Simulation summary

ωB97X-D3(BJ) gives the gas-phase oxidative addition of H2O to IrCl3 to form IrH(OH)Cl3 an O–H distance in the product (broken bond) of 2.52 Å, a product Mayer bond order for the broken oxygen–hydrogen bond of 0.02, a length of the new iridium–oxygen bond in the reaction product of 1.88 Å, a Mayer's bond order for the new iridium-oxygen bond in the reaction product of 1.08, a length of the new iridium–hydrogen bond in the reaction product of 1.53 Å and a Mayer's bond order for the new iridium-hydrogen bond in the reaction product of 0.93.
ωB97X-D3(BJ) predicts that the reactant complex of the gas-phase oxidative addition Rh(hfac)(CO) + CH3OH → RhH(CH3O)(hfac)(CO) (singlet; hfac: hexafluoroacetylacetonate) has a scissile O–H bond distance of 0.97 Å, an O-H Mayer bond order (bond broken by the reaction) of 0.94, a rhodium–oxygen distance for the bond that the reaction forms of 2.11 Å, a Rh-O Mayer bond order (bond formed by the reaction) of 0.38, a rhodium–hydrogen distance for the bond that the reaction forms of 2.50 Å and a Rh-H Mayer bond order (bond formed by the reaction) of 0.00.
ωB97X-D3(BJ) gives the gas-phase oxidative addition of CH3OH to Ru(CH2CHCHCH2)(CO)2 to form RuH(CH2CHCHCH2)(CH3O)(CO)2 (remark: a species has a lower, rearranged form) an O–H distance in the product (broken bond) of 2.55 Å, a product Mayer bond order for the broken oxygen–hydrogen bond of 0.00, a length of the new ruthenium–oxygen bond in the reaction product of 2.08 Å, a Mayer's bond order for the new ruthenium-oxygen bond in the reaction product of 0.59, a length of the new ruthenium–hydrogen bond in the reaction product of 1.58 Å and a Mayer's bond order for the new ruthenium-hydrogen bond in the reaction product of 0.89.
ωB97X-D3(BJ) predicts that the transition state of the gas-phase oxidative addition Ir(EtCp)(CO) + CH3OH → IrH(CH3O)(EtCp)(CO) (singlet path) has an O-H distance (breaking bond) of 1.30 Å, a Mayer bond index of the breaking O···H bond of 0.38, a forming Ir–O bond length of 2.12 Å, a Mayer bond index for the forming Ir-O bond of 0.41, a forming Ir–H bond length of 1.67 Å and a Mayer bond index for the forming Ir-H bond of 0.57.
ωB97X-D3(BJ) gives the TS for gas-phase activation of CH3OH by IrH(CO)3 via oxidative addition to form IrH2(CH3O)(CO)3 (singlet path) an O-H distance (breaking bond) of 1.37 Å, a Mayer bond index of the breaking O···H bond of 0.35, a forming Ir–O bond length of 2.14 Å, a Mayer bond index for the forming Ir-O bond of 0.44, a forming Ir–H bond length of 1.67 Å and a Mayer bond index for the forming Ir-H bond of 0.53.